Q: What does DFT-PBEsol give for TlInClBr (P4mm) (remark: doubtful)?
A: The directional harmonic mean hole mass ⟨1/mh*⟩⁻¹ is 0.256 m₀.

Q: What does DFT-PBE give for InGaO3 (R3c) (-1.5% biaxial strain in the (11-20) plane) (remark: doubtful)?
A: The directional harmonic mean hole mass ⟨1/mh*⟩⁻¹ is 1.540 m₀.

Q: What does DFT-PBEsol give for MgVAsO6 (Cm) (remark: doubtful)?
A: The directional harmonic mean hole mass ⟨1/mh*⟩⁻¹ is 5.626 m₀.

Task: estimate the DFT-PBE result for BaSrHf2O6 (P4/mmm) (remark: doubtful).
Answer: directional harmonic mean hole mass ⟨1/mh*⟩⁻¹ 1.268 m₀

Q: What does DFT-PBEsol give for InGaSc2N4 (Pm) (remark: doubtful)?
A: The directional harmonic mean hole mass ⟨1/mh*⟩⁻¹ is 1.814 m₀.

Task: estimate the PW91 result for ScAlO3 (scandium aluminate) (Pm-3m).
Answer: directional harmonic mean hole mass ⟨1/mh*⟩⁻¹ 0.645 m₀ and energy relative to the R-3c phase 318.8 meV atom⁻¹

Q: What does DFT-PBE give for InGaZnO4 (IGZO) (R3m) ((0001) biaxial strain, ε∥ = +2%, ε⊥ = 0) (remark: doubtful)?
A: The directional harmonic mean hole mass ⟨1/mh*⟩⁻¹ is 0.921 m₀.

Q: What does r2SCAN+rVV10 give for Ag6GeCrS8 (Pm) (remark: doubtful: the gap is so narrow that the bands may be inverted)?
A: The directional harmonic mean hole mass ⟨1/mh*⟩⁻¹ is 0.727 m₀.